With PET-OMat-S (machine-learned potential), we obtain for rhombohedral Ni<sub>2</sub>Pt<sub>3</sub>CoFe<sub>2</sub> (R3m, rhombohedral) (remark: doubtful: the cell and its end members may not have kept one structure) an energy of mixing ΔE<sub>mix</sub> (reference states: FeCo<sub>2</sub>Ni and FePt<sub>2</sub>Ni, both in space group R3m) of 24.98 meV per atom.